gas-phase dissociative ionization e⁻ + GeMe3I → GeMe2I + CH3⁺ + 2 e⁻ | CCSD(T)//ωB97X-D3(BJ) (remark: not checked against measurements) | minimum energy thermochemically required for the reaction at 0 K 13.19 eV
Br⁺ + Pt + 2e⁻ channel in the electron ionization of gas-phase PtBr | B2GP-PLYP-D3(BJ)//ωB97X-D3(BJ) (remark: not checked against measurements; includes a large, rough spin-orbit shift; a ground state's spin is unsure) | minimum energy thermochemically required for the reaction at 0 K 14.53 eV
gas-phase ion-pair formation e⁻ + TiF2(NMe2) → TiF2⁺ + NMe2⁻ + e⁻ | CCSD(T)//ωB97X-D3(BJ) (remark: not checked against measurements) | minimum energy thermochemically required for the reaction at 0 K 11.28 eV
gas-phase dissociative electron attachment e⁻ + ZnEt(NCO) → ZnEt + NCO⁻ | B2GP-PLYP-D3(BJ)//ωB97X-D3(BJ) (remark: not checked against measurements) | minimum energy thermochemically required for the reaction at 0 K 1.06 eV
gas-phase dissociative ionization e⁻ + BMe(NMe2)2 → BMe(NMe2)⁺ + NMe2 + 2 e⁻ | ωB97M-V//ωB97X-D3(BJ) (remark: not checked against measurements) | minimum energy thermochemically required for the reaction at 0 K 10.24 eV
gas-phase ion-pair formation e⁻ + Ga(CH2SiMe3)Cl2 → Ga(CH2SiMe3)Cl⁺ + Cl⁻ + e⁻ | PBE0-D3(BJ)//ωB97X-D3(BJ) (remark: not checked against measurements) | minimum energy thermochemically required for the reaction at 0 K 7.37 eV
In(OH)⁺ + F + 2e⁻ channel in electron ionization of gaseous InF(OH) | PBE0-D3(BJ)//ωB97X-D3(BJ) (remark: not checked against measurements) | minimum energy thermochemically required for the reaction at 0 K 11.79 eV
electron-impact ion-pair formation from gas-phase InCl3(AsH3) producing InCl3⁻ and AsH3⁺ | PBE0-D3(BJ)//ωB97X-D3(BJ) (remark: not checked against measurements) | minimum energy thermochemically required for the reaction at 0 K 7.87 eV